Cd4Be3Si3O12Te (P-43n) by r2SCAN → bulk-to-shear modulus ratio 2.77, longitudinal sound velocity 6.24 km s⁻¹, vt 3.08 km s⁻¹, Debye velocity 3.46 km s⁻¹, Debye temp. 430 K, κL,min 1.2 W/(m·K)
orthorhombic Al2MnTi8 (Immm) by r2SCAN (remark: metallic, and in good metals electrons carry most of the heat) → bulk-to-shear modulus ratio 1.73, longitudinal sound velocity 6.61 km s⁻¹, vt 3.77 km s⁻¹, Debye velocity 4.19 km s⁻¹, Debye temp. 491 K, κL,min 1.2 W/(m·K)
YNi4Sn (F-43m) by r2SCAN (remark: metallic, and in good metals electrons carry most of the heat) → bulk-to-shear modulus ratio 3.05, longitudinal sound velocity 5.00 km s⁻¹, vt 2.39 km s⁻¹, Debye velocity 2.68 km s⁻¹, Debye temp. 330 K, κL,min 0.92 W/(m·K)
hexagonal MoSSe (P-6m2) by r2SCAN+rVV10 → bulk-to-shear modulus ratio 1.45, longitudinal sound velocity 4.18 km s⁻¹, vt 2.51 km s⁻¹, Debye velocity 2.77 km s⁻¹, Debye temp. 308 K, κL,min 0.71 W/(m·K)
orthorhombic CoLaZn2 (Cmcm) by r2SCAN (remark: metallic, and in good metals electrons carry most of the heat) → bulk-to-shear modulus ratio 2.15, longitudinal sound velocity 4.04 km s⁻¹, vt 2.16 km s⁻¹, Debye velocity 2.42 km s⁻¹, Debye temp. 272 K, κL,min 0.66 W/(m·K)
monoclinic Cl4LiTl (C2/m) by r2SCAN+rVV10 → bulk-to-shear modulus ratio 1.89, longitudinal sound velocity 2.80 km s⁻¹, vt 1.56 km s⁻¹, Debye velocity 1.73 km s⁻¹, Debye temp. 180 K, κL,min 0.40 W/(m·K)
RhPd2Pt9 (P4/mmm) by r2SCAN (remark: metallic, and in good metals electrons carry most of the heat) → bulk-to-shear modulus ratio 3.54, longitudinal sound velocity 4.23 km s⁻¹, vt 1.92 km s⁻¹, Debye velocity 2.16 km s⁻¹, Debye temp. 260 K, κL,min 0.73 W/(m·K)
SrAgSbTe3 (P21/m) by r2SCAN+rVV10 → bulk-to-shear modulus ratio 1.98, longitudinal sound velocity 3.16 km s⁻¹, vt 1.73 km s⁻¹, Debye velocity 1.93 km s⁻¹, Debye temp. 182 K, κL,min 0.37 W/(m·K)
hexagonal HfMnSi (P-62m) by r2SCAN (remark: metallic, and in good metals electrons carry most of the heat) → bulk-to-shear modulus ratio 1.46, longitudinal sound velocity 5.40 km s⁻¹, vt 3.23 km s⁻¹, Debye velocity 3.57 km s⁻¹, Debye temp. 425 K, κL,min 1.1 W/(m·K)
orthorhombic AsCo2P (Pmn2_1) by r2SCAN (remark: metallic, and in good metals electrons carry most of the heat) → bulk-to-shear modulus ratio 1.81, longitudinal sound velocity 6.42 km s⁻¹, vt 3.62 km s⁻¹, Debye velocity 4.03 km s⁻¹, Debye temp. 520 K, κL,min 1.4 W/(m·K)
Cu2HgIn2S5 (Cm) by r2SCAN → bulk-to-shear modulus ratio 2.91, longitudinal sound velocity 4.33 km s⁻¹, vt 2.10 km s⁻¹, Debye velocity 2.36 km s⁻¹, Debye temp. 250 K, κL,min 0.60 W/(m·K)
rhombohedral Hf4N8Sc3Ta (R-3m) by r2SCAN (remark: metallic, and in good metals electrons carry most of the heat) → bulk-to-shear modulus ratio 1.43, longitudinal sound velocity 6.95 km s⁻¹, vt 4.18 km s⁻¹, Debye velocity 4.62 km s⁻¹, Debye temp. 613 K, κL,min 1.7 W/(m·K)
tetragonal Ca2InRh2 (P4/mbm) by r2SCAN (remark: metallic, and in good metals electrons carry most of the heat) → bulk-to-shear modulus ratio 2.23, longitudinal sound velocity 4.51 km s⁻¹, vt 2.39 km s⁻¹, Debye velocity 2.67 km s⁻¹, Debye temp. 286 K, κL,min 0.67 W/(m·K)
hexagonal AlFe3Nb2 (P6_3/mmc) by r2SCAN (remark: metallic, and in good metals electrons carry most of the heat) → bulk-to-shear modulus ratio 1.82, longitudinal sound velocity 6.12 km s⁻¹, vt 3.44 km s⁻¹, Debye velocity 3.83 km s⁻¹, Debye temp. 475 K, κL,min 1.3 W/(m·K)
orthorhombic AlGd2Ni2 (Immm) by r2SCAN (remark: metallic, and in good metals electrons carry most of the heat) → bulk-to-shear modulus ratio 2.64, longitudinal sound velocity 4.13 km s⁻¹, vt 2.07 km s⁻¹, Debye velocity 2.32 km s⁻¹, Debye temp. 259 K, κL,min 0.65 W/(m·K)
monoclinic F5O2Sn (C2) by r2SCAN+rVV10 → bulk-to-shear modulus ratio 1.86, longitudinal sound velocity 3.59 km s⁻¹, vt 2.01 km s⁻¹, Debye velocity 2.24 km s⁻¹, Debye temp. 280 K, κL,min 0.75 W/(m·K)
rhombohedral K2MnO11U3 (R-3c) by r2SCAN+U → bulk-to-shear modulus ratio 2.29, longitudinal sound velocity 4.90 km s⁻¹, vt 2.57 km s⁻¹, Debye velocity 2.88 km s⁻¹, Debye temp. 350 K, κL,min 0.93 W/(m·K)
monoclinic CrInS2 (Cm) by r2SCAN → bulk-to-shear modulus ratio 1.42, longitudinal sound velocity 3.45 km s⁻¹, vt 2.08 km s⁻¹, Debye velocity 2.30 km s⁻¹, Debye temp. 245 K, κL,min 0.54 W/(m·K)
monoclinic Ag2S4SnY (P2/m) by r2SCAN (remark: metallic, and in good metals electrons carry most of the heat) → bulk-to-shear modulus ratio 3.07, longitudinal sound velocity 4.35 km s⁻¹, vt 2.07 km s⁻¹, Debye velocity 2.33 km s⁻¹, Debye temp. 252 K, κL,min 0.62 W/(m·K)
tetragonal CuRh4Zn5 (P4/mmm) by r2SCAN (remark: metallic, and in good metals electrons carry most of the heat) → bulk-to-shear modulus ratio 2.37, longitudinal sound velocity 5.26 km s⁻¹, vt 2.73 km s⁻¹, Debye velocity 3.06 km s⁻¹, Debye temp. 386 K, κL,min 1.1 W/(m·K)
Zr2Co3Al (P63/mmc) by r2SCAN (remark: metallic, and in good metals electrons carry most of the heat) → bulk-to-shear modulus ratio 2.57, longitudinal sound velocity 5.25 km s⁻¹, vt 2.66 km s⁻¹, Debye velocity 2.98 km s⁻¹, Debye temp. 364 K, κL,min 0.99 W/(m·K)
tetragonal Ga4Ir3Ni (I4/mmm) by r2SCAN (remark: metallic, and in good metals electrons carry most of the heat) → bulk-to-shear modulus ratio 3.10, longitudinal sound velocity 4.66 km s⁻¹, vt 2.21 km s⁻¹, Debye velocity 2.49 km s⁻¹, Debye temp. 311 K, κL,min 0.89 W/(m·K)
Ca2In3Ga2 (C2/m) by r2SCAN (remark: metallic, and in good metals electrons carry most of the heat) → bulk-to-shear modulus ratio 1.92, longitudinal sound velocity 3.81 km s⁻¹, vt 2.11 km s⁻¹, Debye velocity 2.35 km s⁻¹, Debye temp. 241 K, κL,min 0.53 W/(m·K)
C4H12CuN10O2 (P21/c) by r2SCAN+rVV10 → bulk-to-shear modulus ratio 2.04, longitudinal sound velocity 4.27 km s⁻¹, vt 2.33 km s⁻¹, Debye velocity 2.60 km s⁻¹, Debye temp. 375 K, κL,min 1.2 W/(m·K)
monoclinic FeGaMn4 (C2/m) by r2SCAN (remark: metallic, and in good metals electrons carry most of the heat) → bulk-to-shear modulus ratio 1.41, longitudinal sound velocity 5.17 km s⁻¹, vt 3.12 km s⁻¹, Debye velocity 3.45 km s⁻¹, Debye temp. 434 K, κL,min 1.1 W/(m·K)
trigonal CI2Lu2 (P-3m1) by r2SCAN+rVV10 → bulk-to-shear modulus ratio 1.61, longitudinal sound velocity 3.07 km s⁻¹, vt 1.79 km s⁻¹, Debye velocity 1.99 km s⁻¹, Debye temp. 202 K, κL,min 0.43 W/(m·K)
cubic Bi2Co2O7 (Fd-3m) by r2SCAN+U → bulk-to-shear modulus ratio 1.96, longitudinal sound velocity 6.17 km s⁻¹, vt 3.40 km s⁻¹, Debye velocity 3.79 km s⁻¹, Debye temp. 504 K, κL,min 1.4 W/(m·K)
tetragonal Ag2NbPd9 (P4/mmm) by r2SCAN (remark: metallic, and in good metals electrons carry most of the heat) → bulk-to-shear modulus ratio 2.98, longitudinal sound velocity 4.67 km s⁻¹, vt 2.25 km s⁻¹, Debye velocity 2.53 km s⁻¹, Debye temp. 302 K, κL,min 0.82 W/(m·K)
triclinic CaGeO5Zr (P-1) by r2SCAN → bulk-to-shear modulus ratio 1.88, longitudinal sound velocity 6.53 km s⁻¹, vt 3.64 km s⁻¹, Debye velocity 4.06 km s⁻¹, Debye temp. 510 K, κL,min 1.4 W/(m·K)
tetragonal Ba2O6Sc2Sr (I4/mmm) by r2SCAN → bulk-to-shear modulus ratio 2.00, longitudinal sound velocity 5.84 km s⁻¹, vt 3.20 km s⁻¹, Debye velocity 3.56 km s⁻¹, Debye temp. 421 K, κL,min 1.1 W/(m·K)
hexagonal H3O3Pr by r2SCAN → bulk-to-shear modulus ratio 2.79, longitudinal sound velocity 4.70 km s⁻¹, vt 2.31 km s⁻¹, Debye velocity 2.60 km s⁻¹, Debye temp. 361 K, κL,min 1.1 W/(m·K)
tetragonal Sb5ScY4 (I4/m) by r2SCAN+rVV10 (remark: metallic, and in good metals electrons carry most of the heat) → bulk-to-shear modulus ratio 1.64, longitudinal sound velocity 4.54 km s⁻¹, vt 2.63 km s⁻¹, Debye velocity 2.92 km s⁻¹, Debye temp. 284 K, κL,min 0.58 W/(m·K)